Calculated properties

harmonic transition-state theory on rev-vdW-DF2 gives the loss of one F atom from adsorbed SiF3 to the Ir(100) surface, leaving SiF2* and F* (remark: this method missed its lab check on barriers) a log10 of the forward rate constant in s⁻¹ at 200 °C of -0.3, a log10 of the forward rate constant in s⁻¹ at 300 °C of 2.0, a log10 of the forward rate constant in s⁻¹ at 400 °C of 3.6 and a log10 of the site-normalized backward rate constant in s⁻¹ at unit coverages, 300 °C of 8.5.

harmonic transition-state theory on optB88-vdW//rev-vdW-DF2 predicts that the surface reaction HCHO_ads → CH2_ads + O_ads on Ru(0001) with 2.9 × 10¹⁴ cm⁻² of preadsorbed PF3 (slab cell with a surface area of 1.02 nm²) (remark: the same calculation in rev-vdW-DF2 missed its lab check on clean surfaces' barriers) has a log10 of the forward rate constant in s⁻¹ at 200 °C of 4.6, a log10 of the forward rate constant in s⁻¹ at 300 °C of 6.2, a log10 of the forward rate constant in s⁻¹ at 400 °C of 7.3 and a log10 of the site-normalized backward rate constant in s⁻¹ at unit coverages, 300 °C of -2.9.

harmonic transition-state theory on optB88-vdW//rev-vdW-DF2 predicts that the step Si3H8* + F* -> SiH3SiH2SiH2* + HF* on Si-terminated tetragonal MoSi2(112) at 14.5 F per nm² precoverage (slab cell with a surface area of 1.24 nm²) (remark: the same calculation in rev-vdW-DF2 missed its lab check on clean surfaces' barriers; the surface itself rearranges; the layer rearranges into a lower form than its reference; the layer has a lower arrangement that the search missed; the barrier may be far too high, as the path may not begin at the reactant's lowest pose; the layer rearranges into a higher form than its reference, and a lower one may exist; may include a further rebuilding of the surface) has a lg(kf/s⁻¹) at 200 °C, site-normalised, unit coverages of -23.2, a lg(kf/s⁻¹) at 300 °C, site-normalised, unit coverages of -17.0 and a lg(kf/s⁻¹) at 400 °C, site-normalised, unit coverages of -12.7.

harmonic transition-state theory on optB88-vdW//rev-vdW-DF2 gives the dissociation of adsorbed RuO4 into adsorbed RuO3 and O on the Al/Ru-terminated RuAl(110) surface (remark: the same calculation in rev-vdW-DF2 missed its lab check on barriers; it probably has a faster way to split; further bonds break past the saddle) a log10 of the forward rate constant in s⁻¹ at 200 °C of 10.4, a log10 of the forward rate constant in s⁻¹ at 300 °C of 11.0, a log10 of the forward rate constant in s⁻¹ at 400 °C of 11.4, a log10 of the site-normalized backward rate constant in s⁻¹ at unit coverages, 300 °C of 10.6 and a log10 of the reaction probability per gas-surface collision at 300 °C of 0.0.

harmonic transition-state theory on r²SCAN+rVV10//rev-vdW-DF2 predicts that the reaction Rh(EtCp)(chd)* → Rh(cyclo[CH2CHCHCHCHCH])(EtCp)* + H* on Rh(211) precovered with 7.3 CO per nm² (1.78 nm² cell, chd: 1,3-cyclohexadiene) (remark: the same calculation in rev-vdW-DF2 missed its lab check on clean surfaces' barriers; the barrier may be far too high, as the path may not begin at the reactant's lowest pose; the barrier may be too low, as DFT didn't follow the whole path; the slab's lower magnetic state isn't used; may be too fast, as any rise to the separated fragments isn't counted) has a log10 of the forward rate constant in s⁻¹ at 200 °C of -3.1, a log10 of the forward rate constant in s⁻¹ at 300 °C of -0.3, a log10 of the forward rate constant in s⁻¹ at 400 °C of 1.7 and a log10 of the reactive sticking coefficient at 300 °C, neglecting site blocking by the layer of 0.0.

harmonic transition-state theory on RPBE//rev-vdW-DF2 predicts that the elementary step Al(CH3)2* → Al(CH3)* + CH3* on the Al-terminated D0₂₃-ZrAl3(110) slab has a log10 of the forward rate constant in s⁻¹ at 200 °C of 12.7, a log10 of the forward rate constant in s⁻¹ at 300 °C of 12.7, a log10 of the forward rate constant in s⁻¹ at 400 °C of 12.7 and a log10 of the site-normalized backward rate constant in s⁻¹ at unit coverages, 300 °C of 9.8.

harmonic transition-state theory on optB88-vdW//rev-vdW-DF2 predicts that the splitting of SiH3SiH2* into SiH3* and SiH2* on the (010) face of NiSi terminated by nickel and silicon (b the shortest axis, c the longest) (remark: the same calculation in rev-vdW-DF2 missed its lab check on barriers; further bonds break past the saddle) has a log10 of the forward rate constant in s⁻¹ at 200 °C of 9.8, a log10 of the forward rate constant in s⁻¹ at 300 °C of 10.4 and a log10 of the forward rate constant in s⁻¹ at 400 °C of 10.7.

harmonic transition-state theory on rev-vdW-DF2 gives the reaction Al(iPr-amd)(C2H5)* → Al(iPr-amd)* + C2H5* on Al/Cu-terminated η2-CuAl(001) (axes b < c < a) (iPr-amd: N,N'-diisopropylacetamidinate) (remark: this method missed its lab check on barriers) a log10 of the forward rate constant in s⁻¹ at 200 °C of 4.5, a log10 of the forward rate constant in s⁻¹ at 300 °C of 6.6, a log10 of the forward rate constant in s⁻¹ at 400 °C of 8.0 and a log10 of the site-normalized backward rate constant in s⁻¹ at unit coverages, 300 °C of 9.4.

harmonic transition-state theory on rev-vdW-DF2 gives the reaction Al(C2H5)3* → Al(C2H5)2* + C2H5* on Al-terminated θ-CuAl2(001) precovered with 3.3 (Cp) per nm² (slab cell with a surface area of 1.83 nm²) (remark: this method missed its lab check on clean surfaces' barriers; the surface itself rearranges; the layer rearranges into a higher form than its reference, and a lower one may exist; the search may have missed a lower arrangement of the layer; the barrier may be far too high, as the top wasn't joined to the reactant; getting through the layer probably has a higher barrier; no saddle, as the path falls straight to the products; may be too fast, as any rise to the separated fragments isn't counted) a log10 of the forward rate constant in s⁻¹ at 200 °C of -6.7, a log10 of the forward rate constant in s⁻¹ at 300 °C of -3.7, a log10 of the forward rate constant in s⁻¹ at 400 °C of -1.5 and a log10 of the reactive sticking coefficient at 300 °C, neglecting site blocking by the layer of -13.6.

harmonic transition-state theory on rev-vdW-DF2 predicts that the dissociation of adsorbed TiF4 into adsorbed TiF3 and F on the Si-terminated C54-TiSi2(111) surface precovered with 8.8 CH3/nm² (slab cell with a surface area of 1.36 nm²) (remark: this method missed its lab check on clean surfaces' barriers; the surface itself rearranges; the layer rearranges into a higher form than its reference, and a lower one may exist; may include a further rebuilding of the surface; DFT didn't follow the whole path; may be too fast, as any rise to the separated fragments isn't counted) has a log10 of the forward rate constant in s⁻¹ at 200 °C of -3.7, a log10 of the forward rate constant in s⁻¹ at 300 °C of -1.3, a log10 of the forward rate constant in s⁻¹ at 400 °C of 0.5 and a log10 of the reactive sticking coefficient at 300 °C, neglecting site blocking by the layer of -13.9.

harmonic transition-state theory on RPBE//rev-vdW-DF2 predicts that the reaction Co(EtCp)2* → Co(EtCp)* + (EtCp)* on Si-terminated CoSi2(111) precovered with 8.1 H per nm² (slab cell with a surface area of 1.49 nm²) (remark: the layer has a lower arrangement that the search missed; the saddle is mainly another motion than the bond's breaking; may be too fast, as any rise to the separated fragments isn't counted) has a log10 of the forward rate constant in s⁻¹ at 200 °C of -2.5, a log10 of the forward rate constant in s⁻¹ at 300 °C of 0.4 and a log10 of the forward rate constant in s⁻¹ at 400 °C of 2.4.

harmonic transition-state theory on r²SCAN+rVV10//rev-vdW-DF2 predicts that the reaction Co(CH2CHCH2)(CO)3* → Co(CH2CHCH2)(CO)2* + CO* on Co/Si-terminated CoSi(100) precovered with 5.1 CH3 per nm² (slab cell with a surface area of 1.56 nm²) (remark: the same calculation in rev-vdW-DF2 missed its lab check on clean surfaces' barriers; the slab's lower magnetic state isn't used; may be too fast, as any rise to the separated fragments isn't counted) has a log10 of the forward rate constant in s⁻¹ at 200 °C of 6.3, a log10 of the forward rate constant in s⁻¹ at 300 °C of 7.5, a log10 of the forward rate constant in s⁻¹ at 400 °C of 8.4 and a log10 of the reactive sticking coefficient at 300 °C, neglecting site blocking by the layer of -0.8.

harmonic transition-state theory on rev-vdW-DF2 predicts that the reaction Mo((CH3)3CN)2(N(CH3)2)2* → Mo((CH3)3CN)2(CH3NCH2)(N(CH3)2)* + H* on Mo(321) precovered with 7.8 H per nm² (slab cell with a surface area of 1.67 nm²) (remark: this method missed its lab check on clean surfaces' barriers; may be too fast, as any rise to the separated fragments isn't counted) has a log10 of the forward rate constant in s⁻¹ at 200 °C of 7.4, a log10 of the forward rate constant in s⁻¹ at 300 °C of 8.4, a log10 of the forward rate constant in s⁻¹ at 400 °C of 9.2 and a log10 of the reactive sticking coefficient at 300 °C, neglecting site blocking by the layer of 0.0.

harmonic transition-state theory on optB88-vdW//rev-vdW-DF2 predicts that cleavage of hydrogen from surface-bound CH2CCH, with CH2CC and H both staying adsorbed, on Ni2Al3(10-11) terminated by aluminum (remark: the same calculation in rev-vdW-DF2 missed its lab check on barriers) has a log10 of the forward rate constant in s⁻¹ at 200 °C of -1.6, a log10 of the forward rate constant in s⁻¹ at 300 °C of 1.1, a log10 of the forward rate constant in s⁻¹ at 400 °C of 3.0 and a log10 of the site-normalized backward rate constant in s⁻¹ at unit coverages, 300 °C of 3.7.

harmonic transition-state theory on RPBE//rev-vdW-DF2 predicts that the reaction Sc(Me-amd)3* → Sc(CH3NC(CH3)NCH2)(Me-amd)2* + H* on Al/Sc-terminated Al3Sc(111) precovered with 2.5 CH3CH(CH2)CH3 per nm² (2.03 nm² cell, Me-amd: N,N'-dimethylacetamidinate) (remark: may be too fast, as any rise to the separated fragments isn't counted; the reactant is unbound in this method, so this means little) has a log10 of the forward rate constant in s⁻¹ at 200 °C of 4.6, a log10 of the forward rate constant in s⁻¹ at 300 °C of 6.1 and a log10 of the forward rate constant in s⁻¹ at 400 °C of 7.2.